GGA-PBEsol gives In2AlGaAs2Sb2 (space group Pm) a lowest optical phonon at the zone centre (negative if imaginary) of 40.64 cm⁻¹. GGA-PBEsol gives InCu2SiS4 (space group #121) a density of states within about 0.2 eV of the Fermi level of 0.241 states/eV per atom. PET-OMAD-S (machine-learned potential) gives AgAl4 (space group R-3m) (remark: without LO-TO splitting) a highest zone-center phonon of 322 cm-1. TM gives AlSb (space group P63/mmc) a calculated band gap of 0.00 eV. In the lab, AlSb (phase not stated) shows a band gap of 1.6 eV (indirect, conduction minimum near X). rigid-ion Morse (force field) predicts that TiGeSi2O8 (space group Immm) has an elastic Debye temperature of 851.7 K. r2SCAN meta-GGA predicts that BaSr2CaS4 (space group #10) has a static dielectric constant of 12.7. r2SCAN meta-GGA gives Bi2TeO6 (space group #68) (remark: without LO-TO splitting) a highest zone-center phonon of 770 cm-1. AM05 predicts that Mn2FeCoHfZrSi4 (space group #3) (remark: doubtful: it includes the strain energy of another functional's geometry) has a formation energy of -0.68 eV/atom. GGA-PBEsol predicts that ordered In1.5Al0.5S3 (space group #146) has a hole mass (harmonic mean over directions) of 0.670 m_e. HSE06+D3(BJ) gives Cr2CP2 (space group #12) (cell parameters taken from V2CP2) (remark: without LO-TO splitting) a highest zone-center phonon of 679 cm-1. r2SCAN meta-GGA gives Cd7S3SeTe3 (space group #160) a calculated smallest direct gap of 0.337 eV. r2SCAN meta-GGA predicts that Cu2HgSnSe3Te (space group Cm) has a volume of 26.0 Å³/atom.